cubic La2O3 [Ia-3], Pt interstitial
functional: hybrid DFT (HSE06)
remark: the guest may have taken a host atom's site; this charge state isn't settled
nearest-neighbor Pt-La distance (charge state -3): 2.68 Å

interstitial Ni atom in fluorinated silicate glass (SiOF) containing 7% F, averaged over cells with only the lowest-energy site of each counted
functional: HSE06 on r2SCAN geometries
remark: not checked against measurements; the glass is a bond-switching model
(2+/+) level relative to the valence band maximum: 2.32 eV
(+/-) level relative to the valence band maximum: 5.35 eV

α-quartz SiO2(0001) with a geminal silanol density of 9.7 nm⁻², Cl atom (in Cl5Si2; bonded to Si; one of 5 alike) of the adsorbed product of the step O-H* + Si2Cl6 → O-Si(SiCl3)Cl2* + HCl (SiCl3 = trichlorosilyl), areal coverage of 0.70 per square nanometer
functional: HSE06 ΔSCF on r2SCAN+rVV10 geometries
remark: its lab check passed, but had no case like this; the product may have lower forms
Cl 2p3/2 core-level binding energy (CLBE, from the surface's pre-adsorption vacuum level, aligned to one measured peak): 205.97 eV

SiO2/Si3N4, Si atom (bonded to 1 O at 1.79 Å and 4 N at 1.79 to 2.00 Å; bonded to the added O; 3.2 Å into the amorphous Si3N4 from the interface) at interstitial O (charge -2; 2.6 Å into the amorphous Si3N4 from the interface) in a stack
functional: HSE06 ΔSCF
remark: atoms' shifts narrowly missed their lab check; one small model of the interface; the frozen core made Si's shifts 12% too large in test molecules
ΔBE(Si 2p) vs. the interior mean of defect-free amorphous Si3N4: -0.63 eV

indium gallium oxide (amorphous, 1 In per 5 Ga), Ga atom (bonded to 5 O at 1.88 to 2.01 Å), defect-free, melt-quenched sample 8
functional: DFT (r2SCAN)
remark: such values missed their lab check; a learned potential made the glass; the sign means little, as η is near 1
NQCC C_Q for Ga-71: 12.9 MHz
EFG asymmetry parameter η: 0.94

fluorinated β-Ga2O3(010), with 11.6 F per nm², ligand transfer F* + AlCl(CH3)2 → CH3* + AlFCl(CH3), which hands CH3 to a top Ga atom (originally bonded to 3 F and 2 O; already with 1 CH3 in place of as many F), 1.37 nm² cell
functional: rev-vdW-DF2//r2SCAN+rVV10
remark: not checked against measurements; the ligand ends on another atom; the surface is metastable, as it has a lower form
reaction energy from the strongest-bound state located to the separated products: 1.74 eV

Si2 Ta1 [P6_222], substitutional Cd on the Si site
functional: DFT (r2SCAN)
Cd Bader charge: -0.17 e
local magnetic moment on Cd: 0 μB
Ω_rel: 8.8 Å³
d_min(Cd-Si): 2.62 Å
d_min(Cd-Ta): 2.71 Å

clean Ti(0001) single-crystal surface, ordered monolayer of the thiol C6H6S (R-SH → RS* + ½ H2, R = phenyl)
functional: optB88-vdW on rev-vdW-DF2 geometries
remark: not checked against measurements; r2SCAN+rVV10's magnetism here may be an artefact; a small difference, which magnifies errors; at one density or more, a ring has leant over, and binds through its carbons; at one density or more, without spin, though the layer may be magnetic; at one density or more, a packing with broken molecules is lower, so the layer may not last
incremental reaction energy per added molecule (3.85 → 4.49 nm⁻², negative if exothermic): -1.2 eV

HBr-modified a-HfO2 (7.5 HBr per nm² added to the bare surface), recoil ejection of Br from the surface, kick along the outward normal to the Br atom, which has no covalent bonds to the surface and lies 2.23 Å below the highest atom, 1.19 nm² cell at 0 K, one trajectory after a recoil of 5.44 eV
functional: r2SCAN molecular dynamics
remark: a learned potential made the glass
peak magnitude of the restoring force acting on the Br recoil: 1.19 eV/Å
bromine height increase Δh at peak force: 1.29 Å
outgoing angle θ_out measured from the normal as the Br gets clear of the surface: 4 °
kinetic energy of Br parallel to the surface at the moment of escape: 0.01 eV
instantaneous kinetic energy of the substrate atoms as the Br breaks clear: 0.13 eV
greatest atomic displacement in the substrate at the instant the recoiling Br escapes: 0.77 Å

reaction Ir(EtCp)(cod)* → Ir(cyclo[C(CH2CH2)CHCHCHCH])(cod)* + H* on Ir(100), cod: 1,5-cyclooctadiene
functional: harmonic transition-state theory on rev-vdW-DF2
remark: this method missed its lab check on barriers; an adsorbate's ring lies on the surface, and has nearly left its metal
300 °C reverse rate constant per site at unit coverages, log10(k/s⁻¹): -19.7

Hf1 N1 [Fm-3m], Cd diffusing by the vacancy mechanism, substituting for N, as a complex with a vacant N site
functional: DFT (r2SCAN)
remark: this method missed its lab check
activation energy for diffusion with a frozen-in vacancy concentration: 2.91 eV

interstitial H in amorphous In2O3 (in cells of 150 atoms), mean over samples
functional: r2SCAN + transition-state theory
remark: a learned potential made the glass; the activation energy is too high, to judge by measurements on In-Ga-Zn oxides
log₁₀ D_eff (cm² s⁻¹) at 100 °C, accounting for trapping in charge state -1, with the Fermi level at the conduction-band minimum: -18.5
log₁₀ D_eff (cm² s⁻¹) at 200 °C, accounting for trapping in charge state -1, with the Fermi level at the conduction-band minimum: -14.9
log₁₀ D_eff (cm² s⁻¹) at 300 °C, accounting for trapping in charge state -1, with the Fermi level at the conduction-band minimum: -12.6
log₁₀ D_eff (cm² s⁻¹) at 400 °C, accounting for trapping in charge state -1, with the Fermi level at the conduction-band minimum: -11.0